Calculated properties

Crystal & Space group & Theory & Remark & Net moment [μB/atom] \\
\hline
NiB4O7 & F-43m & r²SCAN+U & - & 0.00 \\
KYSnS4 & P-1, no. 2 & HSEsol & - & 0.00 \\
Cu2HgZnBr6 & C2, no. 5 & r²SCAN+rVV10 & - & 0.00 \\
Cd2SnGe2Te3Se2 & P3m1, no. 156 & r²SCANh & - & 0.00 \\
Sn4GePI & I-4, no. 82 & r²SCANh & - & 0.00 \\
MnNiAl4 & I4_1/amd, no. 141 & r2SCAN meta-GGA & the magnetic order is undecided & 0.00 \\
BaSi2O5 & Pnma & r²SCAN+rVV10 & - & 0.00 \\
tetragonal cesium azide & I4/mcm, no. 140 & r2SCAN meta-GGA & - & 0.00 \\
Sc3HfTiN5 & R3m, no. 160 & DFT (PBEsol) & - & 0.00 \\
Ta9Fe21Al10 & P4/mmm & r2SCAN meta-GGA & the magnetic order is undecided & 0.22 \\
TiNbO4 & Pnc2, no. 30 & r²SCAN+U & the magnetic order is undecided & 0.17 \\
In4Se3S & P6_3mc, no. 186 & r²SCAN+rVV10 & - & 0.00 \\
AuAlO2 & R-3m & r²SCAN+rVV10 & - & 0.00 \\
LuIr3Si7 & R-3c, no. 167 & r2SCAN meta-GGA & - & 0.00 \\
NaNbO2 & R3m & r2SCAN meta-GGA & - & 0.00 \\
Ca3Zr2O7 & Cmcm & r²SCAN+rVV10 & - & 0.00 \\
Cs2CdGeSe4 & Pca2_1, no. 29 & r²SCAN+rVV10 & - & 0.00 \\
Ba4SrO5 & I4/m, no. 87 & HSE06 hybrid DFT & - & 0.00 \\
NaSi2As3 & Cc, no. 9 & r2SCAN meta-GGA & - & 0.00 \\
BaSrScGaO5 & Cc, no. 9 & r2SCAN meta-GGA & - & 0.00 \\
SrAgCuSiTe4 & P3_1, no. 144 & r2SCAN meta-GGA & - & 0.00 \\
Li2Te & P63/mmc & HSE06+D3 & - & 0.00 \\
V3GaB8 & P-6m2, no. 187 & r2SCAN meta-GGA & - & 0.00 \\
SrNi2Ge & P63/mmc & r2SCAN meta-GGA & - & 0.00 \\